TiMnCoGa (space group F-43m), -2.4% biaxial strain in the (001) plane, other dimensions held by PBEsol+SOC → net spin moment 0.23 μB/atom
Zn2Gd (space group Fd-3m), ε_[110] = +1%, uniaxial by PET-OMat-S (machine-learned potential) → E(ε) − E(0) 0.501 meV atom⁻¹, uniaxial stress σ (positive in tension) 0.831 GPa
KBi2NbO6 (space group R3) by LAK → median energy of optical transitions 6.305 eV
ordered Hg0.5Zn0.5S0.75Te0.25 (space group Cm) by TM → theoretical smallest valence-to-conduction band gap at the same k-point 0.240 eV